Calculated properties

At the DFT-r2SCAN level, an In atom (bonded to 5 O; 2.64 Å from the defect) at interstitial H (charge +1; as a hydroxyl; nearest metals In at 2.5 Å, In at 2.6 Å, In at 2.7 Å, In at 2.7 Å and Ga at 3.2 Å) in amorphous InGaO_x (In/Ga = 2/1) (remark: not checked against measurements; a learned potential made the glass; without the cell's charged background, about 0.2 eV higher per unit of positive charge; with the core hole its sign may differ) shows an initial-state In 1s core-level shift (CLS) from the mean In binding energy in the defect-free film of 0.08 eV and an initial-state indium 1s core-electron binding energy minus that of the same atom without the defect of 0.06 eV.

At the HSE06 ΔSCF level, an In atom (bonded to 4 O at 2.00 to 2.47 Å and 1 N at 2.15 Å; bonded to the added N; 0.1 Å into the amorphous SiO2 from the interface) at an O vacancy with added N (charge 0; spin moment 1 μB; 1.3 Å into the amorphous InGaZnO4 from the interface) in a stack of a-SiO2/a-InGaZnO4 stack (remark: atoms' shifts narrowly missed their lab check; one small model of the interface; the mean of any spin-split line; includes this model's interface dipole) shows an In 3d CLS vs. mean BE inside defect-free a-InGaZnO4 of -0.02 eV.

According to DFT-r2SCAN, an In atom (with a share of the trapped electrons; neighbours O at 2.07, 2.16 and 2.23 Å; nearest metal Ga at 2.64 Å; 1.25 Å from the defect) at an O vacancy (charge 0; the missing O was bonded to 1 In, 1 Ga and 1 Zn; nearest metals In at 1.3 Å, Ga at 1.7 Å, Zn at 3.2 Å, In at 3.4 Å and Zn at 3.5 Å) in amorphous multicomponent oxide with In, Ga and Zn cations in a mole ratio of 1:2:1 (remark: such values missed their lab check, which had only other elements; a learned potential made the glass; includes a lasting rearrangement of the glass) has a QCC C_Q for In-115 of -396 MHz and a quadrupolar asymmetry parameter ηQ of 0.76.

According to RPBE, Re at the Σ3 (111)[1-10] symmetric tilt grain boundary in fcc Cu (one solute atom per 0.66 nm²) (remark: the same calculation in r2SCAN missed its lab check) has a solute binding energy at the most stable site relative to a substitutional site in bulk Cu, negative if bound of -0.01 eV.

According to DFT-PBEsol, the band of the C-H stretch of CH3 bonded to three Ru (the lower in wavenumber of 2 such; one mode per cell) at the reacting site after the step AlMe3 → AlMe2* + Me* on Ru(0001), with a quarter layer of O in hcp hollows (2×2) (1.0 nm² cell) (remark: such values missed their lab check in r2SCAN+rVV10; the product may have lower forms) has a band position (harmonic approximation) of 2385 cm^-1.

At the r2SCAN+rVV10 level, Sr-substituted polar orthorhombic ZrO2 with Sr on 6.25% of cation sites and 3.12% of the O sites vacant to compensate it (biaxially strained (0%) (001) film, single Zr30Sr2O62 SQS, coherent polarization reversal through the tetragonal structure) (remark: not checked against measurements; the tetragonal structure is distorted; the reversed state isn't stable) shows a barrier height to the tetragonal (t) phase of 18.8 meV per formula unit.

According to CCSD(T)//ωB97X-D3(BJ), the gas-phase dissociative electron attachment e⁻ + MoCpH(CO) → MoH(CO)⁻ + Cp (remark: not checked against measurements; some of this molecule's thresholds have a large triples correction; a ground state's spin is unsure) has a thermochemical threshold at 0 K of 3.18 eV.

At the r2SCAN on r2SCAN+rVV10 geometries level, a surface O atom (bonded to Zn and Ga, and to Si of the adsorbate; 0.5 Å below the adsorbate-free surface's top heavy atom) beside intact adsorbed SiH2(NHtBu)2 on amorphous InGaZnO4 with a surface OH density of 6.9 nm⁻² (adsorbed at an areal density of 0.43/nm²) (remark: one small patch, and a learned potential made the glass; the surface is metastable, as it has a lower form; a bond of the surface opens) shows a ground-state Bader charge of O of -1.44 e and a Bader charge of O with the core hole (hole charge included) of -0.87 e.

According to r2SCAN ΔSCF on r2SCAN+rVV10 geometries, a Ti atom (in F2HOTi; bonded to 2 F and O, and to 2 O of the surface) of the adsorbed product of the step O-TiF3* + H2O → O-TiF2(OH)* + HF (earlier: TiF4 binds at O-H and loses F as HF) on hydroxylated anatase TiO2(001), with 4.7 terminal OH per nm² (coverage 0.78 per nm²) (remark: its lab check passed, but had no case like this; the real surface's full reconstruction is left out; the product may have lower forms; less sure for a transition metal in a compound) has a Ti 2p3/2 core-level shift excluding final-state screening, relative to the same line of the substrate of -0.47 eV.

According to PBEsol ΔSCF on r2SCAN+rVV10 geometries, a Cl atom (in Cl3MoO; bonded to Mo, and to Rh of the surface; one of 2 alike) of the adsorbed product of the step MoOCl4 → MoOCl3* + Cl* on bare Rh(111) (coverage 1.01 per nm²) (remark: not checked against measurements; the product may have lower forms) has a Cl 2p3/2 BE shift (after adding the work function of the surface without adsorbates, reference: Cl attached to Mo in MoOCl4 vapor) of -2.00 eV.

According to B3LYP-D4/C-PCM, the first intermediate in the aqueous cleavage of the Mo-O bond of MoO2(OH)-OMoO2OH (a cluster model of MoO3) by H2O2 (keeping its O-O bond) (3 further explicit waters, etchant at 1 mol/L, a path on which the metal first binds the new group; at this point: with the bond whole and a new group other than water on the metal) has a length of the Mo–O bond to the leaving group of 1.941 Å.

According to transition-state theory with Eckart tunneling on PW6B95-D3(BJ)//ωB97X-D3(BJ), the gas-phase insertion NbH3Cp2 + SiF2 → NbH2(SiHF2)Cp2 (remark: the same calculation in ωB97M-V missed its lab check on rates; overstated, as the saddle lies below the reactants; may be far slower at low pressure) has a log10(k∞/cm³ molecule⁻¹ s⁻¹) at 100 °C of -12.1, a log10(k∞/cm³ molecule⁻¹ s⁻¹) at 200 °C of -12.7, a log10(k∞/cm³ molecule⁻¹ s⁻¹) at 300 °C of -13.1 and a log10(k∞/cm³ molecule⁻¹ s⁻¹) at 400 °C of -13.4.